Simulation summary

LAK on r²SCAN geometries predicts that an O atom (neighbours Zn at 1.96 Å (which has 4 O), Ga at 2.03 Å (5 O), In at 2.13 Å (5 O), In at 2.29 Å (6 O); 2.71 Å from the defect) at an O vacancy (charge +2; the missing O was bonded to 1 In, 1 Ga and 2 Zn; nearest metals Zn at 2.2 Å, Zn at 2.4 Å, In at 2.4 Å, Ga at 3.0 Å and In at 3.6 Å) in non-crystalline InGaZnO₄ (remark: such values missed their lab check; a learned potential made the glass; includes a lasting rearrangement of the glass; the sign means little, as η is near 1) has a quadrupole coupling C_Q of ¹⁷O of 1.88 MHz and a field-gradient asymmetry η of 0.82.